Simulation summary

r²SCAN+U predicts that La1 Mo1 O4 (C2/c) has a m*_DOS (electrons) of 1.3 m_0, a CB effective density of states at 300 K of 3.8e+19 cm^-3, an energy distance to the next-lowest conduction band with the same spin orientation of 0.70 eV, a m_h* of 24 m_0, a m_h* (DOS) of 16 m_0 and an effective density of states for holes at T = 300 K of 1.6e+21 cm^-3.